{"formula": "Hf2Ni2Sn", "sg": "P42/mnm", "xc": "DFT (r2SCAN)", "magnetic moment [μB/atom]": 0.00}
{"formula": "GeSi3O8", "sg": "P3221", "case": "start: r²SCAN", "xc": "G0W0 from r²SCAN", "least direct gap by G0W0 from r2SCAN [eV]": 8.89, "excess of the least direct gap over the band gap by G0W0 from r2SCAN [eV]": 0.04}
{"formula": "ordered ZnTe0.8Se0.2", "sg": "P3m1", "case": "lithium dopant on a zinc site", "xc": "r²SCAN+rVV10, against HSE06's band edges", "defect's donor level, below the conduction-band bottom [eV]": 1.47}
{"formula": "Fe3Si2O8", "sg": "P21/c", "xc": "r²SCAN+U", "free energy of adsorbed OH [eV]": 0.87, "overpotential of oxygen evolution [V]": 1.12, "free energy of the step from OH to O [eV]": 0.76}
{"formula": "InSiS3(0001)", "sg": "R-3", "xc": "DFT (r2SCAN)", "ionization potential [eV]": 6.49}
{"formula": "Sr2ZrO4", "sg": "Pbam", "xc": "hybrid DFT (HSE06)", "theoretical band gap [eV]": 5.11}
{"formula": "Zr3InC2", "sg": "P6_3/mmc", "xc": "DFT (r2SCAN)", "share of the equilibrium shape on {0001} [%]": 26.6}
{"formula": "Hg2CdTeSe2(100)", "sg": "Cmc2_1", "xc": "r²SCAN+rVV10", "surface energy [J/m2]": 0.26}
{"formula": "YZn8Ti7F48", "sg": "R-3", "xc": "r²SCAN0", "remark": "the magnetic order is undecided", "largest atomic moment [μB]": 0.10, "magnetisation [T]": 0.01}
{"formula": "ZnSiF6", "sg": "R-3", "case": "anion: F", "xc": "DFT (r2SCAN)", "energy of hydrolysis to HF [eV per H₂O]": 0.34}
{"formula": "minium (Pb3O4)", "xc": "DFT (r2SCAN)", "remark": "no self-trapped carrier was found", "hole self-trapping energy [eV]": 0.00}
{"formula": "Li2AgGa2(01-15)", "sg": "R-3m", "xc": "DFT (r2SCAN)", "surface energy [J/m2]": 0.71}
{"formula": "Ba4Nb2O9", "sg": "P-62m", "xc": "DFT (r2SCAN)", "formation energy [eV/atom]": -3.13}
{"formula": "Mg2HfN2", "sg": "P-3m1", "xc": "r²SCAN+rVV10", "volume [Å³/atom]": 13.3}
{"formula": "In7Te10", "sg": "R32", "case": "interstitial lithium", "xc": "the study of a defect (r²SCAN+rVV10, against HSE06's band edges)", "defect's formation energy in mid-gap, under the growth that favours it [eV]": 0.13, "interstitial's formation energy in mid-gap, from its element [eV]": -1.65}
{"formula": "Te2O5", "sg": "P21", "xc": "HSE06+D3", "theoretical band gap [eV]": 3.40}